cubic ordered Hf$_{0.5}$Ti$_{0.5}$Ir$_{3}$ [Fm$\bar{3}$m]; SevenNet-0 (machine-learned potential); longitudinal speed of sound in a polycrystal 4.374 km/s; transverse speed of sound in a polycrystal 1.802 km/s; elastic Debye temperature 245.6 K
Pt2CoPdNi4Si4 [Amm2]; SOGGA11; volume 12.9 Å³/atom